Calculations on C10H11NO3S [P-1] with r2SCAN+rVV10 yield an elastic stiffness constant C24 of 0.8 GPa, an elastic stiffness constant C25 of 0.5 GPa, an elastic stiffness constant C26 of -5.7 GPa, an elastic stiffness constant C34 of -3.7 GPa, an elastic stiffness constant C35 of 0.0 GPa and an elastic stiffness constant C36 of -0.8 GPa.
Calculations on C4H22Cl3NdO10 [P-1] with r2SCAN+rVV10 yield an elastic stiffness constant C11 of 40.5 GPa, an elastic stiffness constant C12 of 25.2 GPa, an elastic stiffness constant C13 of 21.0 GPa, an elastic stiffness constant C22 of 47.4 GPa, an elastic stiffness constant C23 of 19.3 GPa and an elastic stiffness constant C33 of 44.9 GPa.